Calculated properties

[DFT-PBEsol] N2 O1 Si2 (Cmc2₁), Coᵢ migration, path: the lowest for long-range travel along one line, charge 0 (remark: a rival form or path lies close; the supercell may bias an open shell's anisotropy; not checked against measurements): slope of migration energy vs. tensile biaxial strain in the (001) plane = 21 meV/%, strain coefficient of the migration energy under uniaxial tension along [100] = -11 meV/%
[DFT-HSE06] θ-Al2O3 (C2/m), Ru migration by the interstitial mechanism, path: the lowest for long-range travel along one line, charge +1 (remark: the supercell may bias an open shell's anisotropy; a doubtful electronic state; not checked against measurements): slope of migration energy vs. tensile biaxial strain in the (001) plane = -15 meV/%, strain coefficient of the migration energy under uniaxial tension along [100] = 10 meV/%